InGaZnO$_4$ in the amorphous phase, Zn atom (neighbours O at 1.94, 2.01 and 2.03 Å; H at 1.77 Å; nearest metal Zn at 3.10 Å; 1.77 Å from the defect) at an O vacancy holding one H (charge 0; as H on metal; the missing O was bonded to 1 Ga and 3 Zn; nearest metals Zn at 1.7 Å, Zn at 1.9 Å, Ga at 2.1 Å, Zn at 2.2 Å and In at 3.4 Å); r2SCAN (remark: a learned potential made the glass; it may ionize in a larger cell; this form is never the stable one in HSE06); site-projected s spin magnetisation (PAW sphere): 0.005 electrons; spin-up minus spin-down p occupancy of the atom's PAW sphere: 0.009 electrons; on-site d spin population (PAW sphere): 0.010 electrons